Calculated properties

Compound & Space group & Case & Theory & Remark & A_iso(¹⁷⁵Lu) [MHz] & Anisotropic ¹⁷⁵Lu hyperfine constant b (A∥ = a + 2b) [MHz] \\
\hline
monoclinic HfO2 & P21/c & Lu on Hf's site next to W on Hf's site, charge -1, spin 1, about C1 symmetry, nucleus: Lu with 7 O at 2.15 to 2.35 Å, part of the defect, 3.3 Å from the atom with the most spin & DD-PBE0 on HSE06 geometries & the isotropic part lacks core polarization & 11.7 & 0.61 \\